Calculated properties

| Crystal | Space group | Theory | Result |
|---|---|---|---|
| Zr6In5Al | Immm | DFT (r2SCAN) | average QTAIM charge of Zr 0.86 e; average QTAIM charge of In -0.91 e; average QTAIM charge of Al -0.64 e |
| CsGaO$_{3}$Rb$_{2}$ | C2/m | DFT (r2SCAN) | Ga–O nearest-neighbor distance 1.84 Å; Rb–O nearest-neighbor distance 2.76 Å; Cs–O nearest-neighbor distance 2.94 Å |